Calculated properties

Compound	Case	Functional	Remark	Nearest Mo neighbour distance from the Ru solute [Å]	Nearest Ti neighbour distance from the Ru solute [Å]	Nearest Si neighbour distance from the Ru solute [Å]	Nearest N neighbour distance from the Ru solute [Å]	QTAIM charge of the Ru solute [e]	Hirshfeld magnetic moment on the Ru solute atom [μ_B]
Ru substituting for Si at the coincidence interface of tetragonal MoSi2(110) with Ti-terminated TiN(111)	most stable site, one solute atom per 0.71 nm², matched at 4:9 surface cells, rotated by 0.1°, TiN strained by 0.9% and 0.6%	DFT (r2SCAN)	an idealized interface, with no sites tried inside the TiN; may not be fully relaxed	2.55	2.58	2.60	3.30	-0.89	0.00